compound  space group  case  theory  remark  calculated band-gap energy [eV]
CoNiAs  P-62m  -  AM05  -  0.00
cubic Cs2HfBr6 (111) surface  -  thickness t = 6.2 Å  r²SCAN  -  3.88
BeZnSe2 (010) surface  Pmc2_1  thickness t = 19.8 Å  LDA  -  2.15
Cs2UI6  P-3m1  -  HSE06  doubtful  2.56